## regular Hf-O bond near the interface of orthorhombic Hf₀.₅Zr₀.₅O₂(100) on amorphous Al₂O₃, 0.0 Å into the amorphous Al2O3 from interface 1, total charge 0, reaction: among the atoms of Hf-O + H2, a step that breaks Hf-O and H-H and forms Zr-H, Al-H and O-H
r²SCAN+rVV10 results
remark: one path at one site in one model; a more direct path may be much lower; more than one step, with one saddle converged; not checked against measurements
energy at the top of the minimum-energy path relative to the unreacted neutral site and isolated H₂: 2.16 eV

## BiSbTe₃ (space group P2/m), B at an interstitial site, atomically ordered alloy
HSE06 + a hydrogenic model with r²SCAN's band mass results
remark: an unsure finite-size correction; a lower state may be missing; spin-orbit coupling matters here, and is left out; this method missed its lab check
transition level ε(+/0) measured from the VBM: 0.63 eV
transition level ε(+/0) measured down from the CBM: 0.00 eV

## amorphous In-Ga-Zn-O (In:Ga:Zn = 1:1:2), O atom (bonded to 1 Ga and 2 Zn; 2.93 Å from the defect) at an O vacancy with one H 3.1 Å away (charge -1; as H on metal; the missing O was bonded to 2 Ga and 1 Zn; the metals nearest to the vacant site are In at 1.8 Å, Zn at 2.1 Å, Ga at 2.7 Å, In at 3.0 Å and Ga at 3.1 Å)
r2SCAN results
remark: not checked against measurements; a learned potential made the glass; it may ionize in a larger cell; metals trap two of the electrons, and in HSE06 such forms are almost never as stable as charge +1; without the cell's charged background, about 0.2 eV higher per unit of positive charge; with the core hole its sign may differ
O 1s binding energy shift in the initial-state approximation, relative to the O mean in the pristine film: -0.34 eV
initial-state O 1s core-level binding energy shift relative to the same atom in the defect-free structure: 0.17 eV

## loss of one H atom from adsorbed CHC(C)OH to the Ir(100) surface, leaving CHC(C)O* and H*
harmonic transition-state theory on r²SCAN+rVV10//rev-vdW-DF2 results
remark: the same calculation in rev-vdW-DF2 missed its lab check on barriers
log10 of the forward rate coefficient in s⁻¹ at 200 °C: 0.1
log10 of the forward rate coefficient in s⁻¹ at 300 °C: 2.3
log10 of the forward rate coefficient in s⁻¹ at 400 °C: 3.9
log10 k_b (s⁻¹ per site, unit coverages) at 300 °C: -0.2

## the reaction Rh(CH2CHCH2)(CO)2* → Rh(CH2CHCH2)(CO)* + CO* on Al/Rh-terminated RhAl(110) precovered with 4.0 C2H5 per nm², 1.01 nm² cell
r²SCAN+rVV10//rev-vdW-DF2 results
remark: the same calculation in rev-vdW-DF2 missed its lab check on clean surfaces' barriers
saddle-point energy with respect to the gaseous reactant: -2.55 eV
transition-state energy relative to that on the clean surface, both referenced to the gas phase: 0.50 eV

## HfF₄(100) slab, reaction Hf* + F* + H2O(g) → Hf(OH)* + HF(g) at a top Hf atom (originally bonded to 6 F), A = 1.52 nm² per surface cell
ωB97M-V//r²SCAN+rVV10 results
remark: not checked against measurements
reaction energy of ligand uptake: 0.18 eV

## oxidative attack of H₂O₂ on the Ge–Si bond of the Ge(SiH₃)(OH)₂–SiH₃ cluster model of SiGe in water, explicit solvation by 6 extra H2O, etchant conc. 1 M, nonconcerted oxidation, alternate mechanism to the lowest found
PBE0-D3(BJ)/SMD//B3LYP-D4 results
remark: this method missed its lab check; rough, as a constrained structure stands in for a saddle; ωB97M-V's barriers for Ge and SiGe are far above those from measured etch rates
activation free energy at 25 °C (largest rise from the reactants or any earlier minimum): 74.1 kJ mol⁻¹

## ZrF₂ on the Si-terminated ZrSi₂(021) surface (axes c < a < b)
optB88-vdW//rev-vdW-DF2 results
remark: the same calculation in rev-vdW-DF2 missed its lab check
formation energy referenced to solid Zr and gas-phase HF and H₂: -4.65 eV

## reaction Al(dmap)Cl* → AlCl* + dmap* on Al-terminated NiAl(100), dmap: 1-dimethylamino-2-propoxide
RPBE//rev-vdW-DF2 results
remark: this method puts whole depositions too far uphill
reaction energy for separately adsorbed reactants and products: -0.35 eV

## wurtzite aluminium nitride, defect pair of a Hf atom occupying an Al lattice site and a Ti atom occupying an Al lattice site, Q = +1, S = 1/2, point group ~Cs
DD-PBE0 on HSE06 geometries results
sum of Al atomic spin populations: 0.05 electrons
sum of Hf atomic spin populations: 0.03 electrons
sum of N atomic spin populations: 0.10 electrons
sum of Ti atomic spin populations: 0.82 electrons

## Si (001) 2x1 (clean surface), reaction GeH3SiH3(g) → GeH2SiH3* + H* (dissociative adsorption) at facing atoms of two dimer rows (bare Si and bare Si), lateral cell size 2.36 nm²
r²SCAN+rVV10 results
zero-point energy correction to the adsorption energy before reaction: 0.01 eV

## O vacancy near the interface of SiO2 on Si3N4 (model 2), 4.2 Å deep in the a-SiO₂ layer measured from interface 1, bonded to 2 Si
HSE06 results
remark: one site in one model; this method missed its lab check
effective correlation energy U for defect charge q = +1: -3.48 eV

## isolated slab with 6 metal-atom layers built from bulk non-polar Pbcn HfO₂ in the (010) orientation, Miller indices referred to a 4.9 × 5.7 × 5.2 Å cell, 1 H₂O adsorbed per 25 Å² surface cell on each side
r²SCAN+rVV10 results
remark: not checked against measurements; it may have no barrier to the lower form; only metastable
mean interplanar spacing of cation planes 1 and 2 over both film surfaces, indexed from each surface inwards: 2.822 Å
mean interplanar spacing of cation planes 2 and 3 over both film surfaces, indexed from each surface inwards: 2.847 Å
mean interplanar spacing of cation planes 3 and 4 over both film surfaces, indexed from each surface inwards: 2.848 Å

## 4H-carborundum, defect pair of a C self-interstitial and O at an interstitial site, overall spin moment 1 μB when the defect charge is -1, 0 μB when it is -2
HSE06 results
ΔQ (-1/-2): 2.94 amu^½ Å
maximum atomic displacement between charge states -1 and -2: 0.45 Å

## extra silver atom in porous organosilicate glass (SiCOH) with a 2:3 methyl-to-Si ratio, charge state -1, E_F at midgap, averaged over the lowest-energy site of each cell
r2SCAN results
remark: not checked against measurements; the glass is a bond-switching model
formation energy in the Ag-rich limit (bulk Ag reference): 4.04 eV
solution energy relative to a free Ag atom: 1.17 eV

## reaction Ti(CH3)2Cp2(g) + SiHCl3(g) + 5 H2(g) → TiSi(s) + 6 C2H4(g) + 3 HCl(g)
r²SCAN+rVV10//rev-vdW-DF2 results
remark: this method missed its lab check, putting depositions too far uphill
reaction energy (electronic): 3.66 eV
Gibbs free energy of reaction at 200 °C and 1 bar partial pressure of each gas: 1.99 eV
Gibbs free energy of reaction at 300 °C and 1 bar partial pressure of each gas: 1.55 eV
Gibbs free energy of reaction at 400 °C and 1 bar partial pressure of each gas: 1.14 eV

## vanadium aluminium carbide (V₂AlC) (space group P6₃/mmc), Li atom occupying an Al lattice site
PBEsol on r²SCAN geometries results
remark: not checked against measurements
dissolution energy of Li with elemental bulk Li and Al as reference states: 1.33 eV

## added nitrogen atom in amorphous Ru₇₀Ta₃₀, in one cell, at the most stable site, with nearby atoms Ta 2.05, Ta 2.09, Ru 2.10, Ta 2.13, Ru 2.14 Å away, without zero-point energy
RPBE on rescaled r²SCAN geometries results
remark: not checked against measurements; a learned potential made the glass
dissolution energy per atom from gaseous N₂ at the most stable site: -0.62 eV

## Cd-doped wurtzite ZnO with Cd on 25% of cation sites, Zn₃₆Cd₁₂O₄₈ SQS (one configuration), (0001) film strained biaxially by 0%, homogeneous +P to -P or reverse switching through the layered hexagonal structure
PBEsol results
remark: not checked against measurements
barrier height for polarization switching: 225.9 meV per formula unit
energy offset of the reversed-polarization state from the starting state, without dopant migration: 0.7 meV per formula unit
spontaneous polarization P_s (half the switched charge along c): 79.6 μC cm⁻²

## the reaction H2O* → OH* + H* on Mo(321) precovered with 10.8 F per nm², 1.11 nm² cell
r²SCAN+rVV10//rev-vdW-DF2 results
remark: not checked against measurements
reaction energy for separately adsorbed reactants and products: -0.92 eV

## a bilayer of α-In2Se3-type In2S3 (fourfold side up) on α-In2Se3-type In2S3 (fourfold side down) sliding from AbBcA BaCcB to AbBcA CbAaC stacking, under a vertical pressure of 4 GPa, sites lettered from the bottom, anions in capitals
LDA results
remark: not checked against measurements; a layer's own planes slip at some shifts, so it may keep its form only by symmetry
fixed lattice constant (a = a_monolayer): 3.824 Å
Δ(V_vac,top − V_vac,bottom): -76.1 mV
switchable 2D polarization (half the absolute change in out-of-plane dipole moment per unit area): 0.337 pC/m

## C (space group Fd-3m), Sn on C's site next to interstitial H, net spin 1 μB at charge 0 and 0 μB at charge -1
r2SCAN results
remark: the pair isn't bound at some charges; such values missed their lab check
luminescence band width at 0 K for capture of an electron by the defect with charge 0: 0.33 eV
spectral width of the emission at T = 0 K (h⁺ capture, initial q = -1): 0.28 eV

## InAs:Sc (F-43m, N_Sc = 2.8×10²⁰ cm⁻³, 1.56% of In sites), neutral dopant superlattice, r2SCAN+rVV10 cell parameters of the undoped host
r2SCAN results
remark: not checked against measurements
mean linear eigenstrain of the cell: 0.002 %
(Δa/a)/N_dopant: 0.06 Å3
calculated shift in band-gap energy when only the dopants' lattice strain is included: 0.000 eV

## zircon (ZrSiO₄), Fe atom occupying a Si lattice site
r²SCAN with HSE06 band edges results
remark: less sure for a partly filled d or f shell; the host's gap may be too narrow; this method missed its lab check
transition level ε(2+/+) measured from the VBM: 0.69 eV
transition level ε(2+/+) measured down from the CBM: 5.76 eV
transition level ε(+/0) measured from the VBM: 1.66 eV
transition level ε(+/0) measured down from the CBM: 4.79 eV
transition level ε(0/-) measured from the VBM: 2.37 eV
transition level ε(0/-) measured down from the CBM: 4.08 eV

## conversion of adsorbed HCOOH to adsorbed CHOH plus adsorbed oxygen on Ru(0001) covered beforehand by 1.3 DMBD per nm², 1.59 nm² cell, dmbd: 2,3-dimethylbutadiene
harmonic transition-state theory on r²SCAN+rVV10//rev-vdW-DF2 results
remark: the same calculation in rev-vdW-DF2 missed its lab check on clean surfaces' barriers; any barrier to entering the layer is left out
log10 of the reactive sticking coefficient at 300 °C, neglecting site blocking by the layer: -1.4

## zinc-blende ZnS(110) with one H₂S per top-layer Zn, one in three split into SH and H, with adsorbed O₂, non-dissociative adsorption, θ = 0.82 nm⁻²
r²SCAN+rVV10 results
remark: not checked against measurements; at best metastable, as a reacted form is lower in r2SCAN+rVV10
ΔE_ads (negative means binding): -0.16 eV

## AlP (F-43m) with Te on 6.25% of the P sites (1.5×10²¹ cm⁻³), periodic array of neutral dopants, at the undoped r2SCAN lattice, no spin-orbit coupling
r2SCAN results
remark: not checked against measurements
dopant-induced shift of the lowest CBM sublevel: -0.377 eV
spectral weight of the lowest level formed by splitting of the conduction band edge E_c: 33 %
energy of the second-lowest split conduction-band-edge level in the doped crystal relative to the undoped edge: 0.035 eV
spectral weight carried by the second-lowest level arising from the conduction-band-edge splitting: 66 %

## V_O defect in amorphous In-Ti oxide, In/Ti = 5/1, 5-site average, local environment of the O site: 4 In
HSE06 results
remark: a learned potential made the glass; not checked against measurements; the RPA puts such levels lower in energy; single trapped electrons weren't searched, and may be lower in hybrids; leaves out sites that trap nothing; some of its traps are shallow in r2SCAN, and may ionise in a larger cell
transition level ε(2+/0) measured down from the CBM: -0.37 eV
CTL (+2/0) depth from the CBM, including any downhill hop at each charge: -0.49 eV

## platinum (Pt) (space group Fm3̄m), sheared along [11̄0] on (110), cell otherwise free to relax
r2SCAN results
remark: not checked against measurements; a lower, probably false magnetic state was set aside; approximate; only a few wavevectors were tested
σ_true at first loss of stability (elastic instability): 1.89 GPa
engineering shear strain at which the crystal first becomes unstable: 5.1 %

## elementary step H₂* → 2 H* on the Si-terminated (111) surface of NiSi₂ bearing 7.8 preadsorbed Cl per nm², lateral cell area: 1.15 nm²
r²SCAN+rVV10//rev-vdW-DF2 results
remark: the same calculation in rev-vdW-DF2 missed its lab check on clean surfaces' barriers; a stray imaginary mode, so a lower structure may lie near; DFT didn't follow the whole path
energy barrier for the surface reaction from the adsorbed initial state: 1.09 eV
reverse activation energy relative to the separately adsorbed products: 0.88 eV
saddle-point energy with respect to the gaseous reactant: 1.05 eV

## amorphous In-Ga-Zn-O (In:Ga:Zn = 1:1:4), Zn atom (bonded to 4 O; 2.60 Å from the defect) at an O vacancy holding two H (charge 0; as two H on metals; the missing O was bonded to 1 In, 1 Ga and 2 Zn; nearest metals Ga at 1.8 Å, Zn at 2.1 Å, In at 2.4 Å, Zn at 2.6 Å and Ga at 3.3 Å)
LAK on r²SCAN geometries results
remark: such values missed their lab check; a learned potential made the glass
⁶⁷Zn NMR quadrupolar coupling parameter C_Q: -18.5 MHz

## Cl-terminated Ge(001)-(2×1), reaction Ge2H6(g) + Cl* → GeH3* + GeH3Cl(g) (exchange with a surface group; the two bonds swap partners) at a surface Sn atom next to Ge, lateral cell area of 2.56 nm²
RPBE//r²SCAN+rVV10 results
remark: not checked against measurements; other bonds change too
activation barrier, largest rise from a minimum to a saddle: 1.35 eV
transition state energy with respect to the isolated reactants: 1.98 eV
E_rev‡, largest minimum-to-saddle rise: 1.29 eV
overall energy barrier including desorption (largest rise from any state to a later one): 1.98 eV